Calculated properties

Formula  Space group  Theory  Remark  E$_{f}$ [eV atom⁻¹]
Ti2FeCoSb2  R3m  DFT (r2SCAN)  doubtful  -0.5
RhMoTaTi  No. 216  hybrid DFT (HSE06)  doubtful: it includes the strain energy of another functional's geometry  -0.6
GaInTeS  No. 46  MACE-MPA-0 (machine-learned potential)  -  -0.4
InK$_{3}$Br$_{4}$  No. 139  r2SCAN+D3(BJ)-ATM  -  -1.8
InTlK$_{4}$Cl$_{6}$  No. 12  hybrid DFT (HSE06)  -  -1.7
Ru$_{2}$VMg  No. 123  DFT (r2SCAN)  -  -0.3
FeFr$_{3}$F$_{6}$  No. 225  DFT (r2SCAN)  -  -2.9
AlNiCo  No. 109  mBEEF  -  -0.4
GaAlGe$_{4}$Sb$_{2}$  No. 82  SG4  -  0.1
Sr8Mg  I4/mmm  DFT (PBEsol)  -  0.0
MnCuSrSe$_{3}$  No. 63  MACE-MPA-0 (machine-learned potential)  -  -0.9
Cu$_{4}$Ni$_{5}$  No. 139  hybrid DFT (HSE06)  doubtful: it includes the strain energy of another functional's geometry  0.1
InHf2Zr3N4  C2/m  DFT (r2SCAN)  -  -1.0
KAlC2O6  R-3  hybrid DFT (HSE06)  -  -2.0
AuAgY$_{3}$La  No. 139  DFT (r2SCAN)  -  -0.4
Co$_{3}$Fe$_{13}$  No. 123  hybrid DFT (HSE06)  -  -0.2
AgHfSc  No. 62  PET-OMAD-S (machine-learned potential)  -  -0.2
Ga$_{2}$In$_{6}$As$_{4}$SbP$_{3}$  No. 42  DFT (r2SCAN)  -  -0.4
PtIr$_{3}$Nb$_{4}$Ca$_{2}$  No. 38  DFT (PBEsol)  -  -0.4
ordered PdIn$_{0.5}$Ga$_{0.5}$  No. 123  vdW-DF-cx  doubtful: it includes the strain energy of another functional's geometry  -0.6
Zn$_{2}$PAt  No. 122  hybrid DFT (HSE06)  -  -0.5
ZrMnLiS$_{4}$  No. 74  hybrid DFT (HSE06)  doubtful: it includes the strain energy of another functional's geometry  -1.3
Al$_{2}$Ag$_{2}$STe$_{3}$  No. 5  hybrid DFT (HSE06)  -  -0.6
ZnReF6  R-3  hybrid DFT (HSE06)  -  -2.4